r2SCAN gives the (100) surface of Ru4Cu3Al3 (space group C2/m) (21.8 Å film) a surface energy of 1.47 J/m².
r2SCAN gives Sn3PbSe4 (space group Pm-3m) (remark: doubtful: it includes the strain energy of another functional's geometry) an energy of mixing from PbSe and SnSe in the Fm-3m structure of 6.899 meV/atom.
LDA gives V_Li× in LiAg3O2 (space group Ibam) (24-atom cell) a calculated widest gap near the Fermi level of 0.948 eV and a calculated gap between filled and empty levels of 0.000 eV.
PBEsol predicts that InSn(1 1 0) surface (space group P4/mmm) (4.7 Å film) (remark: doubtful: it includes the strain energy of another functional's geometry) has a surface energy of 0.61 J/m².
r2SCAN+rVV10 predicts that CdHgSeTe(11-20) surface (space group P3m1) (9.1 Å film) (remark: doubtful: it includes the strain energy of another functional's geometry) has a surface energy of 0.26 J/m².
PBEsol gives Sb_P× in GaAlPSb (space group P3m1) (36-atom cell) a mean outward shift of the defect site's first shell of neighbours of 0.202 Å and a largest shift of a host atom of 0.239 Å.
PBE gives Mn2AlSb (space group P2_1) a shortest distance between two atoms of 2.514 Å.
PBE gives Pd substituting for Cu (site 2 of 2) in BaCu (space group P63/mmc) (25% Pd) (remark: doubtful) a lattice constant c of 16.57 Å.
PBEsol predicts that ordered Sn0.5Ge0.5(1 1 0) surface (space group F-43m) (8.8 Å film, hydrogen-capped) has an electron affinity of 3.97 eV.
SevenNet-l3i5 (machine-learned potential) gives Nb_Zr (4-fold site) in Zr3GeO8 (space group I-42m) (1 in 6) a substitution energy of 2.78 eV.
r2SCAN predicts that Hf4ZrN5 (space group Immm) has a volume of 11.6 Å³ per atom.
PBEsol+D3 gives BaSrCd4P4 (space group C2/m) a volume of 23.4 Å³ per atom.
PBE gives Al_Hg in HgMnTe2 (space group P-4m2) (1 in 8) a lattice constant a of 4.572 Å, a lattice constant c of 6.367 Å, a mean distance from the doped site to its 4 nearest neighbours of 2.684 Å and a change in volume per atom of -0.626 %.
SevenNet-l3i5 (machine-learned potential) gives LaO(1 1 0) surface (space group Fm-3m) (9.0 Å film) a surface energy of 0.82 J/m².
PBE gives the (11-20) surface of MgCdSe2 (space group P3m1) (8.6 Å film) a surface energy of 0.31 J/m².
HSE06@PBE gives SiO2(0 1 0) surface (space group Cc) (13.2 Å film) an electron affinity of 4.40 eV. Experiment gives SiO2 (amorphous) an electron affinity of 0.9 eV (300 K, approximate).